First-principles data

PBEsol gives the band of the O-H stretch of OH bonded to Si (one mode per cell) at the reacting site after the step O-H* + SiMe3(NMe2) → O-SiMe3* + HNMe2 on low-cristobalite SiO2(101) (single-silanol coverage: 4.9 nm⁻²) (A_cell = 1.6 nm²) (remark: the product may have lower forms) a mean length of the bonds involved in the stretch of 0.972 Å.